Calculated properties

Crystal & Space group & Case & Method & Result \\
\hline
Pb2(CN2)S & C2/m & - & r²SCAN+rVV10 & heat of formation -0.17 eV/atom \\
CaBi & No. 221 & - & r2SCAN & photon-energy span of the optically clear window above the lowest-lying plasmon mode 0.00 eV; spectral width of the hyperbolic region 0.00 eV; smallest principal value of ħω_p 6.76 eV \\
AgCu$_2$PSe$_3$S & No. 31 & - & r2SCAN & mean atomic volume 20.8 Å3/atom \\
Ac3Po4 & I-43d & - & r2SCAN & net magnetization 0.00 μB per atom \\
Li$_7$Mn$_2$O$_6$F$_3$ & No. 162 & - & a learned potential, Reuss's bound at 300 K, on a structure that the potential relaxed and DFT didn't & MLIP-predicted bulk modulus (Reuss average) at 300 K 98 GPa \\
SnSiO$_4$ & No. 13 & - & r2SCAN & net magnetization 0.00 μB per atom \\
Rh$_2$In$_9$ & No. 14 & - & r2SCAN & heat of formation -0.29 eV/atom \\
MgCd(SCN)$_4$ & No. 82 & - & r2SCAN & net magnetization 0.00 μB per atom \\
Zr$_5$Pb$_3$O & No. 193 & - & r2SCAN & D$_{calc}$ 9.84 g/cm³; decomposition energy ΔE$_d$ (compound minus competing phases) 39 meV atom⁻¹; cohesive energy per atom 5.32 eV/atom; Fermi-level density of states 0.60 per eV per atom \\
Rb$_2$BaO$_2$ & No. 164 & - & HSE06 & mean atomic volume 27.5 Å3/atom \\
LiHoIn2 & Fm-3m & - & r2SCAN & D$_{calc}$ 7.17 g/cm³; decomposition energy ΔE$_d$ (compound minus competing phases) 43 meV atom⁻¹; Fermi-level density of states 0.28 per eV per atom \\
Ca$_4$HF$_7$ & No. 6 & - & r2SCAN & mean atomic volume 12.3 Å3/atom \\
Rb$_2$InBrCl$_2$ & No. 71 & - & the Bethe-Salpeter equation (on r²SCAN's bands) & E$_b$^BSE (lowest singlet exciton) 1.052 eV; splitting between the lowest singlet and the lowest bright exciton 0.000 meV; energy difference ΔE between the first non-dark singlet state and the lowest singlet state 0.000 meV; total oscillator strength density of the lowest-lying bright exciton 4.23 per nm³; f$_{osc}$ (first bright exciton, optimal polarization) 12.7 per nm³; energy of the lowest singlet exciton relative to the lowest triplet 557.5 meV \\
La2SiBr2 & C2/m & - & r²SCAN+rVV10, from the Fermi surface & directionally averaged Drude plasma energy 2.00 eV \\
Nb$_5$B$_8$Cl$_2$ & No. 71 & wavelength: 633, thickness: 10 & r²SCAN+rVV10, from the optical spectrum & Drude plasma energy ħω_p 4.75 eV \\
LiGeBr$_3$ & No. 148 & - & r²SCAN+rVV10 & D$_{calc}$ 4.07 g/cm³; decomposition energy ΔE$_d$ (compound minus competing phases) 35 meV atom⁻¹; cohesive energy per atom 3.02 eV/atom \\